Computed values

amorphous InGaZnO4 of low density (5.24 g/cm³), O atom (bonded to 1 In, 1 Ga and 1 Zn; 3.20 Å from the defect) at interstitial H (charge +1; as a hydroxyl; nearest metals Zn at 2.7 Å, Zn at 2.7 Å, Zn at 2.7 Å, Zn at 3.5 Å and In at 3.8 Å) / DFT-r2SCAN (remark: such values missed their lab check; a learned potential made the glass) / quadrupole coupling C_Q of ¹⁷O 5.44 MHz / field-gradient asymmetry η 0.22
amorphous indium gallium zinc oxide with an atomic ratio of In:Ga:Zn = 1:2:1, O atom (bonded to 3 Ga at 1.87 to 2.00 Å), defect-free, melt-quenched sample 3 / LAK on r²SCAN geometries (remark: such values missed their lab check; a learned potential made the glass) / quadrupole coupling C_Q of ¹⁷O 5.47 MHz
amorphous In-Ga-Zn oxide (In:Ga:Zn = 1:3:2), O atom (bonded to 1 In, 1 Ga and 1 Zn; to 1 Ga and 2 Zn without the defect; 2.87 Å from the defect) at an O vacancy (charge +2; the missing O was bonded to 2 In and 2 Zn; nearest metals In at 2.0 Å, In at 2.2 Å, Zn at 2.7 Å, Zn at 3.2 Å and Zn at 3.7 Å) / LAK on r²SCAN geometries (remark: such values missed their lab check; a learned potential made the glass) / quadrupole coupling C_Q of ¹⁷O 4.65 MHz